| compound | system | method | remark | relaxation energy in charge state 0, from the equilibrium geometry of charge state +1 [eV] | SHR in charge state 0, from the geometry of charge state +1 |
|---|---|---|---|---|---|
| baddeleyite-type HfO2 | N in an interstitial position, N↑ − N↓ equivalent to 0 μB at q = +1 and 1 μB at q = 0, higher-lying local minimum at q = 0 | HSE06 | depends on the cell's size; from an extrapolated curve; such values missed their lab check | 0.66 | 16 |